DFT-r2SCAN predicts that Pt-site Y (Y_Pt) in PtAl₂ in Fm3̄m has a Bader charge on Y of 1.60 e, a local magnetic moment on Y of 0 Bohr magnetons, a trace of the relaxation volume tensor of 9.2 Å3, a nearest Y–Pt separation of 2.90 Å and a nearest Y–Al separation of 2.95 Å.
r2SCAN (VASP) gives Y on B's site at the coherent twin boundary on (111) in BAs in F-43m (a rotation twin, charge 0) a net atomic charge of Y from Bader analysis, site nearest the fault plane of 1.6 e, a minimum Y–As separation for the site nearest the fault plane of 2.496 Å, a distance of the Y atom from its nominal position when occupying the site nearest the fault plane of 1.09 Å, a Bader charge of Y far from the fault of 1.6 e, a shortest nearest-neighbour distance d(Y–As) at a site remote from the fault of 2.500 Å and an off-center displacement of Y far from the fault of 1.02 Å.